Calculated properties

DFT (PBEsol) run on Sc3In3Sb2Te4 in P-1 finished: E_f = -0.6 eV per atom
hybrid DFT (HSE06) run on Ru₅Ni(101̄0) slab in R32, 6.6 Å film (remark: doubtful: it includes the strain energy of another functional's geometry) finished: surface energy σ = 3.3 J/m^2
PBEsol+DMFT run on SrCo2PAs in I4mm, Zn substituting for Co, 1 in 10 finished: maximum long-time d-shell magnetic moment in the paramagnetic phase = 0.316 μB, max. instantaneous d moment = 1.417 μB
DFT (PBEsol) run on α-PbO2-type GeO₂ in Pbcn (remark: doubtful) finished: hole effective mass (harmonic mean over directions) = 0.826 m₀
DFT (PBEsol) run on FeTeO₃F(001) slab in P2₁/c, 6.2 Å film (remark: not the ground state) finished: conduction band minimum below the vacuum level = 4.8 eV
DFT (r2SCAN) run on cubic CaSiO3 perovskite in Pm-3m, Sb substituting for Ca, 1 in 8 (remark: doubtful: the cell's symmetry or starting geometry may have kept it from a lower structure) finished: ⟨d⟩ from the doped site to its 12 NNs = 2.592 Å
DFT (PBEsol) run on La₄AuBr₅(010) slab in C2/m, 8.1 Å film finished: surface energy σ = 0.6 J/m^2
DFT (PBEsol) run on Fe6Co2PtNi in P4mm finished: E_f = 0.0 eV per atom
hybrid DFT (HSE06) run on Mn6Rh5Pd in Cmmm, (010) surface, 19.1 Å film finished: vacuum work function = 4.4 eV
DFT (r2SCAN) run on La₂Au₂Al in P4/mbm finished: lattice parameter a = 7.995 Å, c-axis length = 4.047 Å, D_calc = 8.971 g/cm³, mean nearest-neighbour distance = 2.991 Å, shortest interatomic distance = 2.913 Å
DFT (r2SCAN) run on CaMg8Pd4 in C2/m finished: lattice parameter a = 10.94 Å, length of lattice vector b = 9.378 Å, c-axis length = 5.671 Å
PET-MAD-S 1.6 (machine-learned potential) run on HfMo2Ga2 in P4/mbm finished: E_f = -0.3 eV per atom